Computed values

[HSE12s] Na3TaSe3Te [Cmc21, orthorhombic]: theoretical lowest direct band-gap energy E_dir = 1.909 eV